Compound	Space group	System	Functional	Result
brownmillerite Sr2In2O5	Ima2	-	DD-RSH-CAM with spin-orbit coupling	computed VBM–CBM gap 3.5 eV
Ni3Zn	I4/mmm	-	r²SCAN	formation energy of the most stable exchange antisite pair 0.11 eV
LaNi2B2	C2/c	-	r²SCAN	D_calc 7.03 g cm⁻³; E_hull (compound itself excluded from the hull) 21 meV/atom; atomization energy per atom 5.60 eV per atom; total DOS at the Fermi energy 0.47 per eV per atom
AgCd2AlTe4	I-42m	neutral Te vacancy	r²SCAN+rVV10	change in net spin moment caused by a single vacancy 0.00 μ_B
B2Pd13	P-1	-	r²SCAN	ΔHf -0.2 eV per atom
baddeleyite-type niobium oxynitride	P2_1/c	H interstitial defect (H_{i})	the study of a defect in HSE06 (with r²SCAN+rVV10's lattice and size correction)	HSE06 defect formation energy of interstitial hydrogen in the +1 charge state (Fermi level at the VBM, H2 gas reservoir) -0.92 eV
S8Sn4Tl	C2/m	-	r²SCAN+rVV10	shear elastic modulus 13 GPa; Young's modulus (Y) 34 GPa
Mg3Ni2Ti	Fd-3m	(110) slab, no spin	r²SCAN	specific surface energy 1.6 J m⁻²